First-principles data

formula, symmetry, case, theory, remark, result, observed
TaV3O10, P-4m2, "N substituting for O (next to 1 V), 5% N", GW (G0W0 from HSE06), -, computed widest gap near the Fermi level 2.449 eV; computed gap between filled and empty levels 2.449 eV, -
MgVO3, Cmcm, -, HSE12, doubtful, computed widest gap near the Fermi level 4.910 eV, -
ferroelectric orthorhombic ZrO2, -, "substitutional Pt impurity at the Zr site (Pt_Zr), on 1 of 16 sublattice sites", HSE12s+SOC, -, computed widest gap near the Fermi level 4.471 eV; computed gap between filled and empty levels 4.471 eV, undoped ZrO2 (phase not stated): band gap 5.8 eV
LaYTl2S4, "P2/m, no. 10", -, HSE06, -, computed widest gap near the Fermi level 2.271 eV; computed gap between filled and empty levels 2.271 eV, -
CsMnO6At, "P312, no. 149", "neutral O interstitial (O_i), 27-site supercell", r2SCAN, -, computed widest gap near the Fermi level 0.704 eV; computed gap between filled and empty levels 0.000 eV, -
Cs3RbCu2P2, "Pm, no. 6", -, HSE06, -, computed widest gap near the Fermi level 1.574 eV; computed gap between filled and empty levels 1.574 eV, -
GaBAs2, "I-42d, no. 122", -, HSE06, -, computed widest gap near the Fermi level 1.492 eV; computed gap between filled and empty levels 1.492 eV, -
Cu6Zn3Sn3S8Se4, "Cm, no. 8", -, HSE06, -, computed widest gap near the Fermi level 1.017 eV; computed gap between filled and empty levels 1.017 eV, -